Computed values

When cubic Fe<sub>13</sub>Ge<sub>3</sub> (iron germanide) (Pm-3m) is calculated with DFT (r2SCAN), the DOS near E<sub>F</sub> (about ±0.4 eV) is 0.667 states/eV per atom, the spin polarisation near the Fermi level is -42.27 % and the maximum atom-resolved spin moment is 2.761 Bohr magnetons.

When the neutral point defect La<sub>Mg</sub> in tetragonal intermetallic BaMg<sub>2</sub>LaCo (P4/mmm) (supercell size: 30 atoms) is calculated with DFT (r2SCAN), the DOS near E<sub>F</sub> (about ±0.4 eV) is 0.692 states/eV per atom.

When tetragonal intermetallic NiAgCu<sub>2</sub> (I4/mmm) is calculated with r²SCAN+rVV10, the DOS near E<sub>F</sub> (about ±0.4 eV) is 0.583 states/eV per atom.

We ran HISS on the neutral point defect V<sub>Ca</sub> (7-fold site) in triclinic intermetallic Ca<sub>3</sub>RhZn<sub>3</sub> (P-1) (supercell size: 28 atoms) and found that its DOS near E<sub>F</sub> (about ±0.4 eV) is 0.413 states/eV per atom.